First-principles data

According to SevenNet-l3i5 (machine-learned potential), MgGeH6 (R-3, rhombohedral) has an elastic stiffness c44 of 19.50 GPa, a ν_VRH of 0.189, a polycrystalline longitudinal sound velocity of 4.449 km/s, a vt (polycrystal) of 2.754 km/s and a θD from elastic constants of 412.3 K.
According to r2SCAN+D3(BJ), In3Se4 (R-3m, rhombohedral) (at p = 1 GPa) has a cell parameter a of 3.977 Å, a cell parameter along the c axis of 37.69 Å, a theoretical density of 6.372 g/cm³, a nearest-neighbor distance averaged over all atoms of 2.715 Å, a shortest bond length from In to its first coordination sphere of 2.640 Å and a distance from In to its farthest first-shell neighbor of 2.815 Å. When In3Se4 (layered rhombohedral, R-3m) at ambient pressure is measured, a = 3.964, c = 39.59 Å.
At the r2SCAN+D3(BJ) level, C2H3N (P21/c, monoclinic) (at p = 1.5 GPa) shows an average electron effective mass of 1.67 m₀.
At the DFT-r2SCAN level, Ta2WGe2 (P4/mbm, tetragonal) shows a V/N of 16.0 Å³ per atom.
At the DFT-PBEsol level, MgAg5 (C2/m, monoclinic) shows a DOS within ~0.2 eV of EF of 0.263 states/eV per atom.
According to PET-OMat-S (machine-learned potential), YCrO3 (Pnma, orthorhombic) (under uniaxial strain of +0.8% in the [100] direction) (remark: not the ground state) has a V/N of 11.4 Å³ per atom.
According to DFT-r2SCAN, MgTa3Fe8 (R3m, rhombohedral) has a cell parameter a of 4.838 Å, a cell parameter along the c axis of 23.74 Å, a theoretical density of 10.49 g/cm³ and a nearest-neighbor distance averaged over all atoms of 2.552 Å.
At the DFT-r2SCAN level, CrHf2NbN4 (I-4m2, tetragonal) shows a V/N of 10.9 Å³ per atom.